First-principles data

When the 197Au Mössbauer effect in AuAgF$_{3}$ (No. 14) is calculated with r²SCAN, the Mössbauer quadrupole splitting of gold is -0.85 mm/s, the EFG tensor eigenvalue V$_{zz}$ for Au is -7.45 ×10²¹ V/m² and the Au-site field-gradient asymmetry parameter is 0.66. When the 197Au Mössbauer effect in ZnAu$_{2}$PtBa$_{8}$ (No. 10) is calculated with r²SCAN, the Mössbauer quadrupole splitting of gold is 0.25 mm/s, the EFG tensor eigenvalue V$_{zz}$ for Au is 2.28 ×10²¹ V/m² and the Au-site field-gradient asymmetry parameter is 0.57. We ran r²SCAN on the 193Ir Mössbauer effect in IrLaGeO (No. 129) and found that its Mössbauer quadrupole splitting of iridium is 2.63 mm/s, its EFG tensor eigenvalue V$_{zz}$ for Ir is 17.0 ×10²¹ V/m² and its Ir-site field-gradient asymmetry parameter is 0.00. When the 197Au Mössbauer spectrum of NiPd4Au2 (Cmmm) is calculated with r²SCAN, the Mössbauer quadrupole splitting of gold is -0.17 mm/s. When the 197Au Mössbauer spectrum of Nb3AuSn (P21/m) is calculated with r²SCAN, the Mössbauer quadrupole splitting of gold is -1.48 mm/s, the EFG tensor eigenvalue V$_{zz}$ for Au is -13.9 ×10²¹ V/m² and the Au-site field-gradient asymmetry parameter is 0.17. We ran r²SCAN on the 193Ir Mössbauer effect in IrLa$_{3}$Ge$_{3}$ (No. 12) and found that its Mössbauer quadrupole splitting of iridium is 2.32 mm/s, its EFG tensor eigenvalue V$_{zz}$ for Ir is 15.0 ×10²¹ V/m² and its Ir-site field-gradient asymmetry parameter is 0.13. When the 197Au Mössbauer effect in AuLaSrSeS$_{2}$ (No. 63) is calculated with r2SCAN+rVV10, the Mössbauer quadrupole splitting of gold is 1.60 mm/s, the EFG tensor eigenvalue V$_{zz}$ for Au is 13.5 ×10²¹ V/m² and the Au-site field-gradient asymmetry parameter is 0.87. When the 193Ir Mössbauer effect in PtIrGe$_{6}$S$_{2}$ (No. 2) is calculated with r²SCAN, the Mössbauer quadrupole splitting of iridium is 2.77 mm/s, the EFG tensor eigenvalue V$_{zz}$ for Ir is 17.7 ×10²¹ V/m² and the Ir-site field-gradient asymmetry parameter is 0.32. We ran r²SCAN on the 193Ir Mössbauer effect in IrLaBN (No. 129) and found that its Mössbauer quadrupole splitting of iridium is 8.48 mm/s, its EFG tensor eigenvalue V$_{zz}$ for Ir is 55.0 ×10²¹ V/m² and its Ir-site field-gradient asymmetry parameter is 0.00. We ran r²SCAN on the 193Ir Mössbauer spectrum of Sr2BiIrO6 (R-3) and found that its Mössbauer quadrupole splitting of iridium is -4.79 mm/s, its EFG tensor eigenvalue V$_{zz}$ for Ir is -31.1 ×10²¹ V/m² and its Ir-site field-gradient asymmetry parameter is 0.00. When the 193Ir Mössbauer spectrum of IrPd7Pt4 (P-3m1) is calculated with r²SCAN, the Mössbauer quadrupole splitting of iridium is 0.85 mm/s, the EFG tensor eigenvalue V$_{zz}$ for Ir is 5.50 ×10²¹ V/m² and the Ir-site field-gradient asymmetry parameter is 0.00. We ran r²SCAN on the 197Au Mössbauer effect in SnAlAu (No. 12) and found that its Mössbauer quadrupole splitting of gold is -1.13 mm/s, its EFG tensor eigenvalue V$_{zz}$ for Au is -10.2 ×10²¹ V/m² and its Au-site field-gradient asymmetry parameter is 0.50. When the 197Au Mössbauer effect in UAu$_{2}$I$_{8}$ (No. 2) is calculated with r2SCAN+rVV10, the Mössbauer quadrupole splitting of gold is 1.83 mm/s, the EFG tensor eigenvalue V$_{zz}$ for Au is 16.2 ×10²¹ V/m² and the Au-site field-gradient asymmetry parameter is 0.64. When the 197Au Mössbauer effect in AuPbF$_{5}$ (No. 15) is calculated with r2SCAN+rVV10, the Mössbauer quadrupole splitting of gold is -1.51 mm/s, the EFG tensor eigenvalue V$_{zz}$ for Au is -13.8 ×10²¹ V/m² and the Au-site field-gradient asymmetry parameter is 0.42. We ran r²SCAN on the 193Ir Mössbauer spectrum of RhIrAl2 (P4/mmm) and found that its Mössbauer quadrupole splitting of iridium is -0.31 mm/s, its EFG tensor eigenvalue V$_{zz}$ for Ir is -2.01 ×10²¹ V/m² and its Ir-site field-gradient asymmetry parameter is 0.00. When the 197Au Mössbauer spectrum of Zr2VAu (P4/mmm) is calculated with r²SCAN, the Mössbauer quadrupole splitting of gold is -2.67 mm/s, the EFG tensor eigenvalue V$_{zz}$ for Au is -25.2 ×10²¹ V/m² and the Au-site field-gradient asymmetry parameter is 0.00.